An O atom (bonded to 2 In and 1 Zn; to 2 In and 2 Zn without the defect; 2.62 Å from the defect) at an O vacancy (charge +2; the missing O was bonded to 3 In and 1 Zn; nearest metals Zn at 1.7 Å, In at 2.2 Å, In at 2.3 Å, Ga at 3.1 Å and Ga at 3.3 Å) in a-InGaZnO₄ was studied in LAK on r2SCAN geometries (remark: such values missed their lab check; a learned potential made the glass; includes a lasting rearrangement of the glass; the sign means little, as η is near 1), where its ¹⁷O QCC (C_Q) equals -4.04 MHz.